{"compound": "monoclinic PtPd₂NiGe₄", "space_group": "Pm", "method": "GGA-PBE", "min. Pd–1NN distance [Å]": 2.441, "longest Pd–X distance (X = first-shell neighbor) [Å]": 2.995}
{"compound": "monoclinic PtPdSe₂S₂", "space_group": "P2₁", "method": "rev-vdW-DF2", "min. Pd–1NN distance [Å]": 2.348, "longest Pd–X distance (X = first-shell neighbor) [Å]": 2.470}
{"compound": "monoclinic PdNiSi₂", "space_group": "P2₁/m", "method": "GGA-PBE", "min. Pd–1NN distance [Å]": 2.450, "longest Pd–X distance (X = first-shell neighbor) [Å]": 2.875}
{"compound": "monoclinic IrPdGeSi", "space_group": "Pm", "method": "DFT-LDA", "min. Pd–1NN distance [Å]": 2.413, "longest Pd–X distance (X = first-shell neighbor) [Å]": 2.966}
{"compound": "monoclinic Pt₃PdSi₄", "space_group": "Pm", "method": "GGA-PBE", "min. Pd–1NN distance [Å]": 2.446, "longest Pd–X distance (X = first-shell neighbor) [Å]": 2.931}
{"compound": "monoclinic Pd₂Ni₂GeSi₃", "space_group": "Pm", "method": "GGA-PBE", "min. Pd–1NN distance [Å]": 2.403, "longest Pd–X distance (X = first-shell neighbor) [Å]": 2.902}